Computed values

Q: What does GGA-PBEsol give for orthorhombic Co2 Ni2 Pd1 Pt3 (Amm2)?
A: The density of electronic states g(E) within roughly 0.4 eV on either side of the Fermi level is 1.314 states/eV per atom, the spin polarisation of the electronic states near the Fermi level is -51.21 %, the maximum atom-resolved spin moment is 1.881 μ_B and the mixing enthalpy with respect to Cmmm CoPt2Ni and Cmmm CoPd2Ni is -4.684 meV/atom.

Task: estimate the r²SCAN result for the (10-10) surface of wurtzite InN (P63mc) (6.1 Å film).
Answer: ionization energy 5.26 eV

Task: estimate the GGA-PBEsol result for B3 BeTe(110) surface (11.9 Å thin film).
Answer: nearest-neighbor distance averaged over all atoms 2.396 Å, vertical distance between the film's topmost and bottommost nuclei 10.26 Å and min. internuclear distance 2.365 Å

Task: estimate the GGA-PBE result for the (100) surface of MgSiO3 (C2/m) (20.8 Å film).
Answer: surface energy γ 0.92 J m-2

Task: estimate the GGA-PBEsol result for a Cu substitutional on Zr in cubic Hg3 Zr1 (Pm-3m) (substituted fraction x = 1/8) (remark: doubtful).
Answer: density of electronic states g(E) within roughly 0.4 eV on either side of the Fermi level 0.667 states/eV per atom

Task: estimate the GGA-PBE result for rhombohedral C1 Ti2(11-20) surface (R-3m) (4.6 Å thin film).
Answer: electron work function 3.24 eV

Q: What does GGA-PBE give for ferroelectric orthorhombic HfO2(100) surface (10.4 Å thin film)?
A: The ionization energy is 7.15 eV.

Task: estimate the r²SCAN+D3(BJ) result for an Al substitutional on Be in trigonal Be1 Cd1 Hg1 Se3 (P3m1) (substituted fraction x = 1/4).
Answer: calculated width of the largest electronic gap close to EF 0.403 eV and calculated ε(lowest unoccupied) − ε(highest occupied) 0.000 eV